Task: estimate the r²SCAN result for As on Ga's site next to Zn on Ga's site in zinc-blende GaAs [F-43m] (charge +1, atom: Ga with 4 As at 2.44 to 2.50 Å, 4.1 Å from the defect).
Answer: Bader charge of Ga (ground state) 0.66 e and change in the Bader charge of Ga (from the perfect crystal) -0.01 e

Q: What does r²SCAN give for interstitial Ga (Ga(i)) diffusion in nickel disilicide (NiSi2) [Fm-3m]?
A: The Bader charge of Ga (in the lowest state) is 0.46 e, the magnetic moment of Ga (in the lowest state) is 0 μB, the relaxation volume (in the lowest state) is 19.8 Å³, the shortest Ga-Ni distance (in the lowest state) is 2.39 Å and the shortest Ga-Si distance (in the lowest state) is 2.54 Å.